## TiNbGe2As2 [P4mm, #99]
DFT-PBEsol results
stiffness matrix element C33: 307.0 GPa
stiffness matrix element C44: 74.58 GPa
Poisson's ratio νH in the Hill approximation: 0.224
isotropic aggregate VP: 6.003 km s⁻¹
isotropic aggregate VS: 3.580 km s⁻¹
Debye characteristic temperature from elastic data: 464.5 K

## Ti4AuZn [P4/mmm, #123]
DFT-PBEsol results
stiffness matrix element C33: 154.9 GPa
stiffness matrix element C44: 111.0 GPa
direction-averaged Drude plasma frequency: 3.099 eV
ħω_p,ab: 3.211 eV
intraband plasma frequency ωp (E ∥ c): 2.861 eV
orientationally averaged ρλ figure of merit: 15.44 10⁻¹⁶ Ω m²

## CuAgSb [P4/nmm, #129]
DFT-HSE06 results
stiffness matrix element C33: 141.9 GPa
stiffness matrix element C44: 23.16 GPa
Poisson's ratio νH in the Hill approximation: 0.354
isotropic aggregate VP: 3.695 km s⁻¹
isotropic aggregate VS: 1.756 km s⁻¹
Debye characteristic temperature from elastic data: 221.4 K

## Ta2NbC2Si [I4mm, #107]
DFT-PBEsol results
stiffness matrix element C33: 316.9 GPa
stiffness matrix element C44: 73.03 GPa
Poisson's ratio νH in the Hill approximation: 0.281
isotropic aggregate VP: 5.945 km s⁻¹
isotropic aggregate VS: 3.281 km s⁻¹
Debye characteristic temperature from elastic data: 453.8 K

## Nb4InC2S [P-6m2]
DFT-PBEsol results
stiffness matrix element C33: 307.5 GPa
stiffness matrix element C44: 127.0 GPa
Poisson's ratio νH in the Hill approximation: 0.256
isotropic aggregate VP: 6.565 km s⁻¹
isotropic aggregate VS: 3.760 km s⁻¹
Debye characteristic temperature from elastic data: 510.9 K

## Na2ThAs2 [P-3m1, #164]
PBEsol+D4+SOC results
stiffness matrix element C33: 62.92 GPa
stiffness matrix element C44: 27.97 GPa
Poisson's ratio νH in the Hill approximation: 0.253
isotropic aggregate VP: 3.926 km s⁻¹
isotropic aggregate VS: 2.257 km s⁻¹
Debye characteristic temperature from elastic data: 254.1 K

## K2CaCdSb2 [P-4m2, #115]
AM05 results
stiffness matrix element C33: 32.74 GPa
stiffness matrix element C44: 9.26 GPa
Poisson's ratio νH in the Hill approximation: 0.252
isotropic aggregate VP: 3.151 km s⁻¹
isotropic aggregate VS: 1.814 km s⁻¹
Debye characteristic temperature from elastic data: 184.6 K

## Ba3ZrAl2O9 [P-3m1, #164]
DFT-PBEsol results
stiffness matrix element C33: 258.8 GPa
stiffness matrix element C44: 69.34 GPa
ω_max(Γ) of the simulation cell: 712.0 cm^-1
Poisson's ratio νH in the Hill approximation: 0.290
isotropic aggregate VP: 6.390 km s⁻¹
isotropic aggregate VS: 3.475 km s⁻¹

## ZrTaSnSe6 [P3m1, #156]
rVV10 results
stiffness matrix element C33: 44.45 GPa
stiffness matrix element C44: 10.53 GPa
Poisson's ratio νH in the Hill approximation: 0.258

## strontium trisulfide [P-42_1m, #113]
DFT-PBEsol results
stiffness matrix element C33: 80.64 GPa
stiffness matrix element C44: 28.94 GPa
Poisson's ratio νH in the Hill approximation: 0.234
isotropic aggregate VP: 4.877 km s⁻¹
isotropic aggregate VS: 2.875 km s⁻¹
Debye characteristic temperature from elastic data: 342.2 K

## Ag2Zn3 [R-3m]
DFT-PBEsol results
stiffness matrix element C33: 231.3 GPa
stiffness matrix element C44: 20.93 GPa
Poisson's ratio νH in the Hill approximation: 0.403
isotropic aggregate VP: 3.930 km s⁻¹
isotropic aggregate VS: 1.582 km s⁻¹
Debye characteristic temperature from elastic data: 216.6 K

## Hf4Mo [I4/m, #87]
DFT-PBEsol results
stiffness matrix element C33: 224.9 GPa
stiffness matrix element C44: 56.41 GPa
Poisson's ratio νH in the Hill approximation: 0.312
isotropic aggregate VP: 3.732 km s⁻¹
isotropic aggregate VS: 1.951 km s⁻¹
Debye characteristic temperature from elastic data: 239.0 K